Computed values

compound  case  method  remark  result
methylated amorphous SiO2 (a model of SiOCH), with 2.8 Si-CH3 and 1.4 OH per nm²  reaction Ru(chd)(CO)3 → Ru(chd)(CO)2* + CO (Ru(chd)(CO)3 = tricarbonyl(1,3-cyclohexadiene)ruthenium), 1.45 nm² cell  optB88-vdW//r2SCAN+rVV10  r2SCAN+rVV10 missed its lab check on barriers; one patch of a glass that a learned potential made; the slab may have a lower form  activation barrier (from the adsorbed state) 1.51 eV; transition-state energy (relative to the separated reactants) 0.67 eV
(2×1) Si(100) with F on every dimer atom, one each  etch step (*Si)2(*SiF)Si• + IF5(g) → (*Si)2(*SiF)SiF + IF4(g) (the dangling bond taking F from IF5), 1.18 nm² cell  HSE06-D3(BJ)//r2SCAN+rVV10 with a ωB97M-V cluster correction  r2SCAN+rVV10 missed its lab check on barriers; semilocal DFT tends to lower or remove radicals' barriers  activation barrier (from the adsorbed state) 0.52 eV; transition-state energy (relative to the separated reactants) 0.01 eV; reverse barrier (from the adsorbed products) 2.21 eV; overall barrier (largest rise from any state to a later one, desorption included) 0.52 eV
otherwise H-covered 4H-SiC(000-1) with bilayer steps  reaction PH3(g) → PH2* + H* (dissociative adsorption) at two neighbouring atoms of a step's edge (bare Si and bare Si), 2.62 nm² cell  HSE06-D3(BJ)//r2SCAN+rVV10  r2SCAN+rVV10 missed its lab check on barriers; a barrierless path may exist; a spin crossing wasn't calculated  activation barrier (from the adsorbed state) 0.22 eV; reverse barrier 2.76 eV
surface-hydroxylated α-Al2O3(0001) with 15.3 OH_br per nm²  etch step *Al + *OH + HF(g) + NH3(g) → *Al-F + H2O(g) + NH3(g) (HF turning OH into H2O, with NH3 as the proton's relay), 1.37 nm² cell  r2SCAN+rVV10  not checked against measurements; a lower path may exist; a surface atom is also pulled from its site  activation barrier (from the adsorbed state) 1.62 eV; transition-state energy (relative to the separated reactants) 0.28 eV; reverse barrier (from an intermediate) 0.42 eV
amorphous Si3N4 with 4.3 NH2 and 4.3 NH per 100 Å² of surface  reaction Mo(PhEt)2 → Mo(PhEt)* + PhEt (Mo(PhEt)2 = bis(ethylbenzene)molybdenum) at a full inhibitor layer of acetylacetone (enol) (bound by Hacac + NH2* → C5H7O2* + NH3; 3.4 per nm²), less one molecule per cell,, 1.16 nm² cell  r2SCAN+rVV10  not checked against measurements; crowded by its periodic images; from a constrained structure, not a true saddle; its edge-sharing tetrahedra may be unusually reactive; one patch of a glass that a learned potential made; the slab has a lower form; the true top may be higher  activation barrier (from the adsorbed state) 3.44 eV
Si0.5Ge0.5(100)-(2×1), with one H on each dimer atom  etch step (*Si)Si(OH)3 + H2O(g) + H2O(g) → *SiH + H2O(g) + Si(OH)4(g) (H2O breaking the last Si-Si back bond, with a second H2O as the proton's relay; once the site has reacted with 2 H2O), at the Si that starts bonded to O at 1.63, O at 1.64, O at 1.65 and Si at 2.36 Å, whose 2.36 Å bond breaks, 1.22 nm² cell  HSE06-D3(BJ)//r2SCAN+rVV10  r2SCAN+rVV10 missed its lab check on barriers; one random arrangement of the alloy  activation barrier (from the adsorbed state) 1.06 eV; transition-state energy (relative to the separated reactants) 0.11 eV